LAK on r2SCAN geometries run on InGaZnO4 quenched into the amorphous state at 3 K ps⁻¹, In atom (bonded to 6 O at 2.12 to 2.28 Å), undefected host, quenched structure no. 2 (remark: such values missed their lab check, which had only other elements; a learned potential made the glass; the sign means little, as η is near 1) finished: quadrupole coupling constant C_Q of ¹¹⁵In = 135 MHz